According to band alignment (HSE06, as a correction to r2SCAN+rVV10), the (11-20) face of CdF6NaY (P3, No. 143) (against: GaAs) has a barrier for electrons from GaAs by HSE06 at the most stable face of 1.18 eV, a barrier for holes from GaAs by HSE06 at the most stable face of 4.93 eV and a limiting barrier from GaAs by HSE06 of 1.18 eV.